DFT results

- hexagonal ReB2 in P63/mmc, (21-30) surface: r2SCAN surface energy 3.77 J/m2
- orthorhombic YWB$_{4}$(010) slab in Cmmm: r2SCAN+rVV10 surface energy 2.75 J/m2
- NdHf3S6 in I41/amd, (001) surface: r2SCAN surface energy 0.54 J/m2
- Cu2Be9SnTe12 in P-42m, (001) surface: r2SCAN surface energy 0.41 J/m2
- CuAu-I ordered InGaAs$_{2}$(110) slab: r2SCAN+rVV10 surface energy 0.91 J/m2
- cubic RbTeO$_{3}$(311) slab in Fm-3m: r2SCAN surface energy 0.18 J/m2
- cubic Mg$_{4}$B$_{6}$O$_{13}$(110) slab in I-43m: r2SCAN (remark: may be polar) surface energy 1.90 J/m2
- wadeite-type Tl$_{2}$TiSi$_{3}$O$_{9}$(10-11) slab: r2SCAN surface energy 1.13 J/m2
- monoclinic TiO(101) slab: r2SCAN surface energy 1.43 J/m2
- Fe2Al2SiB6 in Cmmm, (041) surface: PBEsol surface energy 1.65 J/m2
- Nb5V4O12 in Pmn21, (101) surface: r2SCAN+U surface energy 1.72 J/m2
- stannite-type Cu$_{2}$ZnSnSe$_{4}$(111) slab: r2SCAN surface energy 0.46 J/m2
- rhombohedral Y$_{2}$ThGe$_{4}$Si$_{8}$O$_{4}$(0001) slab in R-3m: r2SCAN surface energy 0.99 J/m2
- BaMgO2 in P3121, (02-21) surface: r2SCAN surface energy 1.10 J/m2
- rhombohedral RbB$_{2}$AsO$_{6}$(10-14) slab in R-3: r2SCAN surface energy 0.71 J/m2
- cubic ScGa$_{3}$H(211) slab in Pm-3m: r2SCAN surface energy 0.51 J/m2
- cubic TiRuRhAl(331) slab in F-43m: r2SCAN surface energy 2.94 J/m2
- tetragonal MoTc$_{4}$BeSi$_{2}$(001) slab in I4/mcm: r2SCAN surface energy 2.36 J/m2
- Hf2Ni in Fd-3m, (210) surface, no spin: r2SCAN surface energy 2.19 J/m2
- Na2PrAsSeS3 in P21, (11-3) surface: r2SCAN+rVV10 surface energy 0.44 J/m2
- monoclinic Y$_{4}$ZrRuRhN(100) slab in C2: PBEsol surface energy 1.38 J/m2
- tetragonal Fe$_{8}$NiPd$_{3}$(111) slab in P4/mmm: r2SCAN surface energy 2.15 J/m2
- Zr3TiN4 in C2/m, (101) surface: r2SCAN surface energy 1.53 J/m2
- HfZrO in P21/c, (10-2) surface: r2SCAN surface energy 1.91 J/m2
- monoclinic Cd$_{4}$SbP$_{3}$(100) slab in Pc: r2SCAN+rVV10 surface energy 0.64 J/m2
- orthorhombic Cs$_{2}$RbKHf$_{2}$Mo$_{2}$N$_{8}$(100) slab in Pca2$_{1}$: r2SCAN surface energy 1.28 J/m2
- Nb4SeS3 in P-6m2, (10-10) surface: PBEsol surface energy 1.15 J/m2
- Sb3AsO6 in R-3m, (01-12) surface: r2SCAN+rVV10 surface energy 0.27 J/m2
- orthorhombic Sr$_{5}$As$_{4}$(112) slab in Cmce: r2SCAN+rVV10 surface energy 0.83 J/m2
- Li2Ti5N7 in C2/m, (10-1) surface: r2SCAN surface energy 1.32 J/m2
- RhAlSi6 in R-3, (3-2-12) surface: r2SCAN surface energy 1.35 J/m2
- orthorhombic Sn$_{2}$SeS(012) slab in Pmc2$_{1}$: r2SCAN+rVV10 surface energy 0.38 J/m2